{"compound": "lithium scandate", "space_group": "I4₁/amd", "method": "DFT-HSE06", "calculated band gap [eV]": 5.74}
{"compound": "lithium hydride", "space_group": "P6₃/mmc", "method": "DFT-HSE06", "calculated band gap [eV]": 2.71}
{"compound": "HgSiO₃", "space_group": "R3̄", "method": "DFT-HSE06", "calculated band gap [eV]": 1.76}
{"compound": "delta-potassium hexafluoroaluminate", "method": "r2SCAN+rVV10", "calculated band gap [eV]": 7.43}
{"compound": "potassium cadmium oxide K₆CdO₄", "space_group": "P6₃mc", "method": "an optimally tuned hybrid with spin-orbit coupling", "calculated band gap [eV]": 3.96}
{"compound": "rubidium platinum selenide Rb₂PtSe₂", "space_group": "Immm", "method": "DD-r2SCANH with spin-orbit coupling", "calculated band gap [eV]": 2.50}
{"compound": "Ca4GeN4", "space_group": "P21/c", "method": "DFT-HSE06", "calculated band gap [eV]": 2.46}
{"compound": "CsNaH₂S₂", "space_group": "I4/m", "method": "DFT-HSE06", "calculated band gap [eV]": 4.40}
{"compound": "sodium beryllium phosphide NaBeP", "space_group": "P4/nmm", "system": "start: r²SCAN", "method": "GW (G0W0 from r2SCAN)", "calculated band gap [eV]": 2.71}
{"compound": "radium calcium lead fluoride RaCaPb₂F₈", "space_group": "P4/mmm", "method": "DFT-HSE06", "calculated band gap [eV]": 5.45}
{"compound": "Mg3VPt4", "space_group": "I4/mmm", "method": "DFT-r2SCAN", "calculated band gap [eV]": 0.00}
{"compound": "SbPI₆", "space_group": "R3", "method": "DFT-HSE06", "calculated band gap [eV]": 2.71}
{"compound": "thallium gallium tin telluride TlGaSn₂Te₆", "space_group": "P1", "method": "DFT-HSE06", "calculated band gap [eV]": 1.31}
{"compound": "rubidium sodium magnesium fluoride RbNa₃Mg₄F₁₂", "space_group": "Pmc2₁", "method": "DFT-r2SCAN", "calculated band gap [eV]": 7.76}
{"compound": "Sb₂OF₄", "space_group": "Imm2", "method": "DFT-HSE06", "calculated band gap [eV]": 5.52}
{"compound": "potassium neodymium palladium oxide KNdPdO₃", "space_group": "C2/m", "method": "DFT-HSE06", "remark": "4f levels left out", "calculated band gap [eV]": 2.42}
{"compound": "RbHTe", "space_group": "Pmc2₁", "method": "DD-RSH-CAM with spin-orbit coupling", "calculated band gap [eV]": 3.54}
{"compound": "Li₂Ba₂SiH₂", "space_group": "P3̄m1", "method": "HSE06+D3", "calculated band gap [eV]": 0.17}
{"compound": "lithium titanium phosphide Li₅TiP₃", "space_group": "Imm2", "method": "DFT-HSE06", "calculated band gap [eV]": 1.87}
{"compound": "Cs₂NaAsI₆", "space_group": "Fm3̄m", "method": "DD-RSH-CAM with spin-orbit coupling", "calculated band gap [eV]": 2.90}
{"compound": "Na₂RuONBr₅", "space_group": "Pmn2₁", "method": "DFT-HSE06", "calculated band gap [eV]": 3.14}
{"compound": "Hf-Rh compound HfRh₃", "space_group": "Pm3̄m", "method": "DFT-r2SCAN", "calculated band gap [eV]": 0.00, "measured": "band gap 0 eV (Cu3Au type, a metal, no gap)"}
{"compound": "rhombohedral KNbO3", "space_group": "R3m", "method": "DFT-HSE06", "calculated band gap [eV]": 3.90}
{"compound": "IrTe6I3", "space_group": "R-3c", "method": "G0W0 with spin-orbit coupling", "calculated band gap [eV]": 1.19}